Simulation summary

Q: What does PBE+D3(BJ) give for a sheet of In2SeS in R3m (3 layers)?
A: The me* is 0.17 m_0.

Q: What does optB88-vdW give for an isolated sheet of hexagonal MoSSe in P63mc (2L) (remark: doubtful)?
A: The me* is 0.72 m_0.

Task: estimate the DFT-PBEsol result for triclinic ordered Al0.25Ga0.75Te0.25Se0.25S0.5 in P1.
Answer: me* 0.35 m_0

Task: estimate the DFT-PBE result for monoclinic Sc2Al2SiO8 in Cm (remark: doubtful).
Answer: me* 1.74 m_0

Task: estimate the PBE+D3(BJ) result for HfTi3N4Cl4 in Cmm2 (remark: doubtful).
Answer: me* 0.44 m_0

Task: estimate the PBE+D3(BJ) result for an isolated sheet of monoclinic arsenic triselenide in P21/c (1 ML).
Answer: me* 0.95 m_0

Task: estimate the rev-vdW-DF2 result for an isolated sheet of monoclinic ordered W0.25Mo0.75O3 in Cm (1 ML).
Answer: me* 0.30 m_0

Q: What does DFT-PBEsol give for tetragonal ordered Ba0.5Sr0.5Hf0.25Zr0.75O3 in P4mm?
A: The me* is 0.48 m_0.

Task: estimate the DFT-PBEsol result for monoclinic ordered Si1.5Ge1.5N4 in C2.
Answer: me* 0.37 m_0

Task: estimate the DFT-r2SCAN result for monoclinic indium gallium sulfide (InGaS3) in Cc.
Answer: me* 0.26 m_0

Q: What does GLLB-SC give for Mo2SeTe3 in Pmm2?
A: The me* is 0.62 m_0.

Task: estimate the PBEsol+D3 result for monoclinic ordered HgAl0.5In1.5Te4 in C2.
Answer: me* 0.08 m_0

Q: What does DFT-PBEsol give for rhombohedral Sc3PO7 in R3m (remark: doubtful)?
A: The me* is 4.63 m_0.

Q: What does RPBE give for CsRb3O4 in C2?
A: The me* is 0.73 m_0.

Task: estimate the rev-vdW-DF2 result for rhombohedral GeSb2Se2Te2 in R3m (remark: doubtful: the gap is so narrow that the bands may be inverted).
Answer: me* 0.13 m_0

Task: estimate the WC result for trigonal scandium copper indium oxide (ScCu2InO4) in P-3m1.
Answer: me* 0.49 m_0